Simulation summary

V_O complex with 2 N replacing 2 neighboring O, near the a-SiO₂/a-InGaZnO₄ interface, 1.3 Å into the amorphous InGaZnO4 from interface 1 by r²SCAN (remark: one site in one model; the glass itself may hold the carrier; includes a wider rearrangement of the stack; an unsure charge correction; the same calculation in HSE06 missed its lab check) => E(+2/0) − E_V, with E_V of amorphous InGaZnO₄ 0.86 eV